Calculations on AuInSe2 (R-3m) with HSE06 yield a theoretical minimum direct band gap of 1.059 eV.

With PBEsol0, we obtain for ScGeNO2 (#74) (in the unit cell of ScTiNO2) a theoretical minimum direct band gap of 2.668 eV and a 50th-percentile optical transition energy of 8.002 eV.